DFT results

| Compound | Symmetry | System | Theory | Remark | Result |
|---|---|---|---|---|---|
| wolframite-type MoNiO4 | - | N substituting for O (NO) (next to 1 Mo and 2 Ni), substituted fraction x = 1/16 | DFT (r2SCAN) | not the ground state | net spin moment of the cell 7 μB; largest spin moment on one atom 1.602 μB |
| Al5As4Sb | No. 8 | neutral vacancy on the Al sublattice (VAl) (site 5 of 5), vs. pure elements, 50 atoms/cell | r²SCAN+D4 | doubtful: it includes the strain energy of another functional's geometry | defect formation energy 4.15 eV |
| Ta3Se12I | No. 128 | - | DFT (r2SCAN) | - | shear modulus (Hill average) 6.83 GPa; Young's modulus (Hill average) 18.33 GPa; elastic constant C11 23.60 GPa; elastic constant C12 11.57 GPa; elastic constant C13 5.42 GPa; elastic constant C33 108.7 GPa |
| Ir2Si | No. 62 | - | DFT (r2SCAN) | - | energy of formation -0.49 eV per atom |
| Ba2NH | No. 160 | neutral native H interstitial (H_{i}), cell size N_atoms = 28 | DFT (r2SCAN) | doubtful | net spin moment of the cell 0.012 μB; largest spin moment on one atom 0.000 μB |
| NbBiO4 (0 1 0) | No. 15 | d_slab = 11.2 Å | DFT-LDA | doubtful: it includes the strain energy of another functional's geometry | surface energy 1.17 J/m² |
| AgAuMgBa (11-20) | No. 160 | d_slab = 7.1 Å | hybrid DFT (HSE06) | doubtful | density of states within about 0.2 eV of the Fermi level 0.458 states/eV per atom |
| WV2B6 | No. 191 | - | DFT (PBEsol) | without LO-TO splitting | top optical phonon 988 cm⁻¹ |
| Na4Se3S | P3m1 | - | DFT (PBEsol) | - | mean electron mass 0.28 electron masses |
| SnRhZr | No. 190 | - | vdW-DF2 | - | density of states within about 0.4 eV of the Fermi level 0.440 states/eV per atom |
| Zn2Ga4SeS7 | Pm | - | rev-vdW-DF2 | - | mean distance from Se to its 3 nearest neighbours 2.523 Å; mean distance from S to its 3 nearest neighbours 2.371 Å |
| AuNiPd2 (11-20) | No. 166 | d_slab = 6.9 Å | HSE12s | doubtful: it includes the strain energy of another functional's geometry | surface energy 1.42 J/m² |
| Sc2HfB6 | P6/mmm | neutral B interstitial, 27-atom cell, from the pure elements | rMS-RPBEl | doubtful: it includes the strain energy of another functional's geometry | defect formation energy 4.34 eV |
| LaSi2TaO8 | No. 82 | N substituting for O (NO) (site 2 of 2), substituted fraction x = 1/32 | DFT (PBEsol) | - | net spin moment of the cell 1 μB; largest spin moment on one atom 0.462 μB |
| vacancy-ordered layered perovskite Bi2Cs3Br9 | - | Cl substituting for Br (ClBr) (next to 1 Bi), substituted fraction x = 1/18 | DFT (PBEsol) | - | substitution energy -0.22 eV |
| NbHf4C2N3 | No. 8 | - | mBEEF | - | density of states within about 0.4 eV of the Fermi level 0.269 states/eV per atom |